[AM05] Sr2HfFeO6 (Fm-3m), +0.8% biaxial strain in the (001) plane: DOS within ~0.2 eV of E_F = 0.380 states/eV per atom, degree of spin polarisation around E_F = -99.74 %, largest on-site spin moment = 1.709 μB
[PBE] rock-salt AlAs (Fm-3m): DOS within ~0.2 eV of E_F = 0.396 states/eV per atom, mean carrier speed at the Fermi energy = 7.460 10⁵ m/s